{"formula": "radium gallium bromide (RaGa2Br6)", "sg": "R3", "case": "two-dimensional structure, 2 layers", "xc": "r2SCAN+D3(BJ)+SOC", "remark": "doubtful", "EA [eV]": 3.27}
{"formula": "thallium zirconium bromide (Tl2ZrBr6)", "sg": "C2/m", "case": "(001) surface plane, 12.2 Å film", "xc": "HSE12", "EA [eV]": 3.45}
{"formula": "manganese platinum oxide (MnPt3O8)", "sg": "R-3m", "case": "two-dimensional structure, 2 layers", "xc": "r2SCAN+rVV10", "remark": "not the ground state", "EA [eV]": 5.86}
{"formula": "In3Ga3Se4Te2", "sg": "Cm", "case": "two-dimensional structure, 1 layer", "xc": "HSE06@PBE", "remark": "doubtful", "EA [eV]": 3.86}
{"formula": "beryllium copper iodide (BeCu2I4)", "sg": "I-42m", "case": "(101) surface plane, 21.0 Å film", "xc": "r2SCAN+D4", "EA [eV]": 2.41}
{"formula": "potassium lithium copper bromide (KLiCu2Br4)", "sg": "I222", "case": "(001) surface plane, 8.3 Å film", "xc": "vdW-DF3-opt2", "EA [eV]": 3.41}
{"formula": "MgCdSSe", "sg": "Pmn21", "case": "(110) surface, 10.8 Å film", "xc": "TASK", "EA [eV]": 2.77}
{"formula": "(100)-oriented Cu2AlBS4 surface", "sg": "I-4", "case": "12.7 Å film", "xc": "r2SCAN+rVV10", "remark": "doubtful: the cells may differ in a second way, such as a distortion that only some of them made, so their differences needn't come from the stated change", "EA [eV]": 4.80}
{"formula": "magnesium cadmium zinc selenide (MgCdZnSe3)", "sg": "Imm2", "case": "(010) surface plane, 8.3 Å film", "xc": "DFT (PBEsol)", "EA [eV]": 4.03}
{"formula": "AgGaO2 (silver gallium oxide)", "sg": "Pna21", "case": "(100) surface plane, 10.9 Å film", "xc": "DFT (PBEsol)", "EA [eV]": 5.44}
{"formula": "AgSbS2 (silver antimony sulfide)", "sg": "Pnma", "case": "(100) surface plane, 12.3 Å film", "xc": "HSE06 hybrid DFT", "EA [eV]": 4.77}
{"formula": "(001)-oriented SiN2 surface", "sg": "Pa-3", "case": "4.4 Å film", "xc": "r2SCAN meta-GGA", "EA [eV]": 2.43}
{"formula": "(010)-oriented Ba2RuO2Se2 surface", "sg": "C2/m", "case": "8.0 Å film", "xc": "HSE12s", "EA [eV]": 2.89}
{"formula": "ScTeI", "sg": "Pmmn", "case": "two-dimensional structure, 1 layer", "xc": "mTASK", "EA [eV]": 3.68}
{"formula": "(010)-oriented Pb4S3Se surface", "sg": "P21/m", "case": "10.5 Å film", "xc": "r2SCAN meta-GGA", "EA [eV]": 3.68}
{"formula": "Bi2InO4F", "sg": "C2/m", "case": "(010) surface, 8.5 Å film", "xc": "vdW-DF-cx", "EA [eV]": 3.85}